Calculated properties

Crystal  Case  Method  Result
gaseous CBr  name: bromomethylidyne radical  ωB97X-D3(BJ)  r(C-Br) 1.811 Å
gaseous CBr2I2⁻  doublet, anion of: dibromodiiodomethane  ωB97X-D3(BJ)  C–Br distance (center to ligand) 1.930 Å; minimum center–ligand bond length r(C–I) 2.129 Å; longest C–I distance from the central atom to a ligand 2.701 Å; θ_Br-C-Br 110 degrees; smallest ∠(Br–C–I) 109 degrees; widest angle at carbon between C–Br and C–I bonds 110 degrees